First-principles data

At the r²SCAN+rVV10 level, the reaction SiH2Cl2(g) → SiH2Cl* + Cl* (dissociative adsorption) at two bonded surface atoms (bare Si and bare Si) on otherwise H-covered Si(110) (1.25 nm² cell) shows a length of the new Si-Si bond in the product of 2.36 Å and a length of the new Cl-Si bond in the product of 2.08 Å.